Calculated properties

Sc5Si2Te2 [Cmce], face: (1 0 0), rich: Sc by DFT (r2SCAN) => E_surf of the energetically preferred (100) termination in the Sc-rich limit 0.41 J/m^2, WF of the (100) termination with the lowest surface energy at the Sc-rich chemical potential limit 3.77 eV